Computed values

A Mn substitutional on Si in 4H-SiC (P6₃mc, No. 186) (4H polytype, quasi-cubic (k) Si site, charge +1, 2 unpaired electrons, no free-carrier scattering, 1e20 defects/cm³, averaged over directions) was studied in HSE06 (partly with r2SCAN force constants) + T-matrix and Boltzmann transport (remark: the same calculation in r2SCAN missed its lab check on dopants that give free carriers; leaves out scattering by the defect's spin or reorientation; from a small supercell, whose images affect the defect strongly), where its LTC at 300 K with the defect modelled solely by its mass difference ΔM equals 311 W m-1 K-1.